CoTi₃Hf₃SeS (space group P-6, No. 174) was studied in r2SCAN, where its volume equals 16.3 Å³ per atom.